DFT results

Calculations on ZrI2 (zirconium diiodide) [Cm] with r²SCAN+D3 yield a net spin moment of 0.00 μB/atom.